First-principles data

crystal & system & theory & remark & result \\
\hline
AlN & complex formed by a Ge-on-Al substitution and a Mg-on-Al substitution, charge -1, spin 1/2, about C1 symmetry, nucleus: Mg with 4 N at 2.02 to 2.06 Å, part of the defect, 3.24 Å from the atom with the most spin & HSE06 & this charge is never the stable one & e²qQ/h for ²⁵Mg 2.76 MHz; quadrupolar asymmetry parameter η$_Q$ 0.51; spin density integrated over the atom's Voronoi cell 0.001 electrons \\
dissociation of adsorbed CH$_2$CCHCC into CHCCHCC* and H* on Al-terminated NiAl(100) & - & r²SCAN+rVV10//rev-vdW-DF2 & not checked against measurements & ΔE$_{rxn}$ (species adsorbed separately) -0.25 eV \\